crystal & space group & case & functional & remark & result \\
\hline
alumotantite (aluminum tantalate) & - & neutral vacant tantalum site (VTa), 48-atom cell & DFT-PBEsol & - & total magnetization of the cell 5 Bohr magnetons; largest single-site spin moment (m_max) 0.686 Bohr magnetons \\
tetragonal Ga5P2As2Sb & I-4m2, No. 119 & (1 0 0) surface plane, 8.0 Å film & DFT-PBEsol & - & average distance from each atom to its closest neighbor 2.408 Å; separation of the film's two opposite outermost atomic planes 6.892 Å; shortest interatomic distance 2.325 Å \\
orthorhombic In2Ga5P7 & Imm2, No. 44 & substitutional hafnium impurity at the indium site (HfIn), 1 in 4 & DFT-r2SCAN & doubtful: the moment doesn't fit the electron count, so bands are partly filled on this k-mesh & total magnetization of the cell 0.564 Bohr magnetons; largest single-site spin moment (m_max) 0.149 Bohr magnetons \\
monoclinic Pt4Si3Ge & Pm, No. 6 & - & DFT-PBE & doubtful: it includes the strain energy of another functional's geometry & formation energy per atom -0.59 eV/atom \\
trigonal ZrSnTe4 & P-3m1, No. 164 & substitutional niobium impurity at the tin site (NbSn), 1 in 4 & PBE+D3(BJ) & - & lattice parameter along the a axis 3.986 Å; cell parameter along the c axis 12.89 Å; average distance from the impurity site to the 6 nearest atoms 2.786 Å; relative change in volume per atom -1.159 % \\
hexagonal Hf3As2S3 & P-62m, No. 189 & neutral vacant hafnium site (VHf), 24-atom cell & DFT-r2SCAN & doubtful: the average over energy may be far from the value at the Fermi level itself, and can even change the other way & electronic DOS in a window of about ±0.4 eV centered on the Fermi energy 0.101 states/eV per atom \\
Mo2AlC MAX phase & P63/mmc, No. 194 & neutral vacant aluminum site (VAl), 32-atom cell & WC & - & electronic DOS in a window of about ±0.4 eV centered on the Fermi energy 0.556 states/eV per atom \\
trigonal TaTi3N4 & P-3m1, No. 164 & neutral tantalum antisite on the titanium site (TaTi) (site 1 of 2), 32-atom cell, from the pure elements & DFT-PBE & - & formation energy 0.74 eV \\